First-principles data

DFT-r2SCAN run on Ru3Hf2Sb2 [R3m, rhombohedral] (remark: without LO-TO splitting) finished: highest phonon wavenumber at q = 0 (without LO–TO splitting) = 225 cm-1
r²SCAN + SOC run on ordered Ba0.5Ca0.5Te2 [P4/nbm, tetragonal], p-type transport (remark: The undoped crystal's own electrons and holes change the coefficient by 10 μV/K or more up to 10¹⁹ per cm³ at 600 K and up to 10¹⁹ at 900 K, and the second set's often at heavier doping and lower temperature too. Those values, of which some even have their sign reversed, hang on the gap, and on giving electrons and holes the same relaxation time. r2SCAN usually makes a gap too narrow. HSE06 gives these bands a gap of 0.80 eV) finished: Seebeck coefficient (1e+18 cm⁻³ doping, 300 K) = 405 μV/K, Seebeck coefficient (1e+19 cm⁻³ doping, 300 K) = 215 μV/K, Seebeck coefficient (1e+20 cm⁻³ doping, 300 K) = 74 μV/K
r²SCAN + SOC run on Au2SbS2 [C2/m, monoclinic], electron transport (remark: The undoped crystal's own electrons and holes change the coefficient by 10 μV/K or more up to 10¹⁹ per cm³ at 900 K, and the second set's often at heavier doping and lower temperature too. Those values hang on the gap, and on giving electrons and holes the same relaxation time. r2SCAN usually makes a gap too narrow. HSE06 gives these bands a gap of 1.18 eV) finished: Seebeck coefficient (1e+18 cm⁻³ doping, 900 K) = -376 μV/K, Seebeck coefficient (1e+19 cm⁻³ doping, 900 K) = -374 μV/K, Seebeck coefficient (1e+20 cm⁻³ doping, 900 K) = -189 μV/K, Seebeck coefficient (1e+21 cm⁻³ doping, 900 K) = -51 μV/K
HSE06 + SOC run on Zr2HfCa3N6 [C2/m, monoclinic] finished: undoped electrical conductivity over relaxation time at 900 K = 0.0017 ×10¹⁸ per Ω m s
r²SCAN+rVV10 run on K2NaInAs2 [Ibam] finished: E_hull = 9 meV/atom, cohesive energy = 2.61 eV/atom, crystal density = 3.53 g/cm^3 [measured: K2NaInAs2 (orthorhombic): density = 3.461 g/cm³ (calculated from X-ray cell)]
r²SCAN + SOC run on WGe2 [I4/mmm], electrons (remark: The undoped crystal's own electrons and holes change the coefficient by 10 μV/K or more up to 10²¹ per cm³ at 300 K, up to 10²¹ at 600 K and up to 10²¹ at 900 K, and the second set's often at heavier doping and lower temperature too. Those values hang on the overlap, and on giving electrons and holes the same relaxation time. HSE06 gives these bands no gap) finished: Seebeck coefficient (1e+18 cm⁻³ doping, 300 K) = -6 μV/K, Seebeck coefficient (1e+19 cm⁻³ doping, 300 K) = -6 μV/K, Seebeck coefficient (1e+20 cm⁻³ doping, 300 K) = -8 μV/K, Seebeck coefficient (1e+21 cm⁻³ doping, 300 K) = -22 μV/K
r²SCAN+rVV10 run on MgCa2As2 [Cmc2_1, orthorhombic], 600 K finished: κ_lat (a axis) = 2.1 W/(m·K), phonon thermal conductivity along b = 1.3 W/(m·K), κ_ph ∥ c = 1.5 W/(m·K)
HSE06 + SOC run on SnY2Te4 [C2/m, monoclinic] finished: undoped Seebeck coefficient along the best-conducting direction at 600 K = -338 μV/K, undoped Seebeck coefficient along the best-conducting direction at 900 K = -259 μV/K, Seebeck coefficient α without doping (second most conductive axis, T = 600 K) = -205 μV/K, Seebeck coefficient α without doping (second most conductive axis, T = 900 K) = -114 μV/K, S (undoped, third-best conducting axis, 600 K) = -102 μV/K, S (undoped, third-best conducting axis, 900 K) = -97 μV/K
r²SCAN+U run on KLi3FeC6O12 [C2/c, monoclinic] finished: square root of the per-axis mean-square displacement (MSD) of K at 298 K = 0.221 Å, square root of the per-axis mean-square displacement (MSD) of Li at 298 K = 0.147 Å, square root of the per-axis mean-square displacement (MSD) of Fe at 298 K = 0.123 Å, square root of the per-axis mean-square displacement (MSD) of C at 298 K = 0.131 Å, square root of the per-axis mean-square displacement (MSD) of O at 298 K = 0.148 Å
DFT-r2SCAN run on BaZnBe2B2O6F2 [P-3, trigonal] finished: phonon free energy at 50 K = 96 meV/atom, phonon free energy at 100 K = 95 meV/atom, phonon free energy at 200 K = 88 meV/atom, phonon free energy at 298 K = 75 meV/atom, phonon free energy at 600 K = 5 meV/atom, phonon free energy at 1000 K = -138 meV/atom
HSE06 + SOC run on Ga4CdAs4S [R3m, rhombohedral] finished: S_a (undoped, 600 K) = -626 μV/K, S_a (undoped, 900 K) = -456 μV/K, undoped c-axis Seebeck coefficient at 600 K = -1043 μV/K, undoped c-axis Seebeck coefficient at 900 K = -708 μV/K
r²SCAN+rVV10 run on BaDy2S4 [Pnma], at 300 K finished: lattice thermal conductivity κ_L = 3.6 W/(m·K), isotope-pure lattice thermal conductivity (LTC) = 3.7 W/(m·K), lattice thermal conductivity at a grain size of 100 nm = 2.3 W/(m·K), lattice thermal diffusivity α_L = 2.4 mm²/s, volumetric heat capacity at constant volume = 1.53 MJ/(m³ K), anharmonic phonon linewidth as a percentage of phonon frequency (weighted by heat capacity) = 1.7
DFT-r2SCAN run on chalcopyrite ZnSiAs2 [I-42d] finished: maximum polar LO phonon wavenumber = 408 cm-1
r²SCAN+rVV10 run on Ba2Cu2ZrSe5 [C2/m] finished: r.m.s. amplitude of vibration of zirconium parallel to the a axis at 298 K = 0.105 Å, rms displacement u_rms of Zr along [010] at T = 298 K = 0.106 Å, rms displacement of Zr along c at 298 K = 0.098 Å, r.m.s. amplitude of vibration of selenium parallel to the a axis at 298 K = 0.099 Å, rms displacement u_rms of Se along [010] at T = 298 K = 0.096 Å, rms displacement of Se along c at 298 K = 0.096 Å
DFT-r2SCAN run on Ti4ON3 [Pm-3m] finished: Drude plasma frequency = 7.7 eV, rms Fermi velocity = 0.67 ×10⁶ m/s, electronic density of states N(E_F) for both spin directions = 0.47 per eV per atom, λ = 1.19, electron–phonon transport coupling constant λ_tr = 1.66, median phonon energy weighted by α_tr²F(ω)/ω = 21 meV
DFT-r2SCAN run on La2SiO4CN2 [P2_1/c, monoclinic] finished: E_f = -2.6 eV/atom